Computed values

A C-vacancy complex (Va_Ge–C_Ge) in diamond-cubic germanium (at the measured lattice, charge -3, spin 1/2, about Cs symmetry, nucleus: Ge with 4 Ge at 2.44 to 2.48 Å, 3.55 Å from the atom with the most spin) was studied in HSE06 hybrid DFT (remark: the isotropic part lacks core polarization), where its smallest-magnitude principal value of the ⁷³Ge hyperfine tensor equals -10.7 MHz, its germanium-73 hyperfine tensor eigenvalue with the middle absolute value equals -10.9 MHz and its principal component of A(⁷³Ge) with the largest absolute value equals -18.5 MHz.
Within HSE06 hybrid DFT, a Cr dopant on a Ge site (Cr_Ge) in argutite (germania) (charge -1, spin 3/2, about D2h symmetry, nucleus: Ge with 6 O at 1.84 to 1.92 Å, 3.43 Å from the atom with the most spin, mean of 4 alike) (remark: the isotropic part lacks core polarization) is found to have a smallest-magnitude principal value of the ⁷³Ge hyperfine tensor of -0.98 MHz, a germanium-73 hyperfine tensor eigenvalue with the middle absolute value of -1.00 MHz and a principal component of A(⁷³Ge) with the largest absolute value of -1.29 MHz.